Calculated properties

Q: What does SOGGA11 give for monoclinic Ag2CO3 (under 8 GPa pressure)?
A: The calculated E_g (direct) is 1.462 eV.

Q: What does DSH+SOC give for Ga6InP7 (space group R3m) (-1% (0001) biaxial strain)?
A: The calculated E_g (direct) is 2.210 eV.

Task: estimate the HSE result for HfSiO4 (space group I41/amd) (+3% biaxial strain in the (001) plane, other dimensions held).
Answer: calculated E_g (direct) 7.073 eV

Q: What does HSE give for Rb2AuI (space group R3m)?
A: The calculated E_g (direct) is 3.523 eV.